{"formula": "tetragonal CrRh₄", "sg": "I4/m, No. 87", "xc": "DFT-PBEsol", "formation enthalpy [eV/atom]": -0.1}
{"formula": "rhombohedral MnCuS₂", "sg": "R3̄m, No. 166", "xc": "PET-OMat-S (machine-learned potential)", "formation enthalpy [eV/atom]": -0.4}
{"formula": "Zr4RuRh", "sg": "P4/mmm", "xc": "PET-OMat-S (machine-learned potential)", "formation enthalpy [eV/atom]": -0.5}
{"formula": "trigonal TaTiPtAl₃", "sg": "P3̄m1, No. 164", "case": "P3̄m1 atomic arrangement with 62% mixed pairs", "xc": "rSCAN", "remark": "doubtful: it includes the strain energy of another functional's geometry", "formation enthalpy [eV/atom]": -0.7}
{"formula": "4H-SiC", "case": "starting from P63mc structure 1", "xc": "DFT (LDA)", "remark": "doubtful: it includes the strain energy of another functional's geometry", "formation enthalpy [eV/atom]": -0.3, "expt.": "formation enthalpy -66.6 kJ/mol, or -0.345 eV/atom (4H)"}
{"formula": "trigonal Sn₄S₆SeTe", "sg": "P3m1, No. 156", "xc": "SCAN+rVV10", "formation enthalpy [eV/atom]": -0.4}
{"formula": "tetragonal LaZnAl₂Si", "sg": "I4mm, No. 107", "xc": "RPA@r2SCAN", "formation enthalpy [eV/atom]": -0.4}
{"formula": "monoclinic NiAl₂Se₄", "sg": "C2/m, No. 12", "xc": "DFT (LDA)", "remark": "not the ground state; doubtful: it includes the strain energy of another functional's geometry", "formation enthalpy [eV/atom]": -0.6}